Computed values

[r2SCAN] Ge₂PtRhZn₄ [No. 187]: Re(ε) at 633 nm = 6.5, imaginary part of the relative permittivity at 633 nm = 21
[r2SCAN+rVV10] BrINa [No. 12]: mean net atomic charge of Na from Bader analysis = 0.88 e, mean net atomic charge of I from Bader analysis = -0.09 e, mean net atomic charge of Br from Bader analysis = -0.79 e
[r2SCAN] Ni₃Pd₄Ta₂ [No. 12]: perceptual lightness L* = 80, redness (a*) = -1, CIELAB b* = -1, CIE 1976 a,b chroma = 1
[r2SCAN+rVV10] AuBr₇K₂ [No. 139]: effective mass of conduction electrons within the a–b plane = 0.21 m₀
[r2SCAN] Ga₃La₂Pd₂ [No. 12]: elastic stiffness constant C46 = -8.4 GPa
[r2SCAN] La2MnIr2 [Immm]: elastic stiffness constant C44 = 14.8 GPa, elastic stiffness constant C55 = 14.2 GPa, elastic stiffness constant C66 = 20.5 GPa
[r2SCAN] InLa₅Pt₂ [No. 140]: per-atom electron population of the occupied La(5d) states = 2.1, barycentre of the filled part of the La 5d band referenced to the Fermi energy = -1.83 eV, per-atom electron population of the occupied La(4f) states = 0.2, barycentre of the filled part of the La 4f band referenced to the Fermi energy = -1.71 eV, per-atom electron population of the occupied Pt(5d) states = 8.9, barycentre of the filled part of the Pt 5d band referenced to the Fermi energy = -3.58 eV
[r2SCAN] CInRuY₂ [No. 123], 99Ru Mössbauer resonance: Ru IS vs. Ru metal = -0.16 mm/s, Ru quadrupole coupling constant = -1.62 mm/s, EFG tensor eigenvalue Vzz for Ru = -20.9 ×10²¹ V/m², (Vxx − Vyy)/Vzz at the Ru site = 0.00
[r2SCAN] AgGe₂InO₆ [No. 15]: average atomic basin volume of silver from Bader analysis = 17.0 Å³, average atomic basin volume of indium from Bader analysis = 12.0 Å³, average atomic basin volume of germanium from Bader analysis = 8.1 Å³, average atomic basin volume of oxygen from Bader analysis = 14.2 Å³
[r2SCAN+rVV10] In₂Li₂Se₆Si [No. 9]: bulk modulus divided by modulus of rigidity = 1.69, longitudinal wave velocity = 3.37 km/s, vt = 1.94 km/s, average elastic wave velocity vm = 2.15 km/s, Debye temperature TD = 219 K, minimum lattice thermal conductivity = 0.47 W/(m·K)
[r2SCAN] EuSn₂Zn₂ [No. 11]: largest spin magnetic moment in an atom-centered sphere = 6.92 μ_B
[r2SCAN] NiTi₅Zn₄ [No. 123]: ωp = 4.21 eV, Fermi velocity vF (rms) = 3.75 ×10⁵ m/s, electrical resistivity times electron MFP = 11.5 ×10⁻¹⁶ Ω m², minimum plasma energy ħω_p = 3.09 eV, ωp,max = 4.67 eV, ρ0λ along the best axis = 9.32 ×10⁻¹⁶ Ω m²